DFT results

| Formula | Space group | Theory | Net moment [μB per atom] |
|---|---|---|---|
| mercury gallium telluride | Cmc2$_{1}$ | DFT-r2SCAN | 0.00 |
| lithium titanium nitride (Li$_{2}$TiN$_{2}$) | I$\bar{4}$2d | r2SCAN+rVV10 | 0.00 |
| PdCs$_{2}$At$_{6}$ | I4/mmm | r2SCAN+rVV10 | 0.00 |
| Pb2ZrTiO6 | P4mm | DFT-r2SCAN | 0.00 |
| yttrium scandium selenide (YScSe$_{2}$) | R$\bar{3}$m | DFT-r2SCAN | 0.00 |
| KSbBr$_{2}$Cl$_{2}$ | P2/c | r2SCAN+rVV10 | 0.00 |
| SrWO4 | P6222 | DFT-r2SCAN | 0.00 |
| TlCu3Te3 | Immm | r2SCAN+rVV10 | 0.00 |